{"formula": "nickel zinc nitride (Ni₆Zn₂N)", "sg": "Fm3̄m, no. 225", "case": "(111) surface, 8.3 Å film", "xc": "r2SCAN+rVV10", "WF [eV]": 5.44}